Calculated properties

the scandium hafnium arsenide ScHf₂As₃ (C2/m) was studied in r²SCAN, where its imaginary part of the interband dielectric function at 3 eV equals 13 and its imaginary part of the interband dielectric function at 5 eV equals 9.2.
SmCoGa5 (P4/mmm) was studied in r²SCAN, where its imaginary part of the interband dielectric function at 0.5 eV equals 32, its imaginary part of the interband dielectric function at 0.75 eV equals 31, its imaginary part of the interband dielectric function at 1 eV equals 29, its imaginary part of the interband dielectric function at 1.25 eV equals 25, its imaginary part of the interband dielectric function at 1.5 eV equals 24 and its imaginary part of the interband dielectric function at 2 eV equals 24.
the indium hafnium sulfide InHfS₂ (P3m1) was studied in r²SCAN+rVV10, where its imaginary part of the interband dielectric function at 3 eV equals 10 and its imaginary part of the interband dielectric function at 5 eV equals 5.5.
intermetallic CaMg₉Zn₂ (I4₁/amd) was studied in r²SCAN, where its imaginary part of the interband dielectric function at 3 eV equals 5.1 and its imaginary part of the interband dielectric function at 5 eV equals 1.3.